PBE0 run on monoclinic HfO2 [P21/c], N on O's site next to Sn on Hf's site finished: metastable E(+/0) - E_VBM = 2.14 eV, metastable E(0/-) - E_VBM = 2.07 eV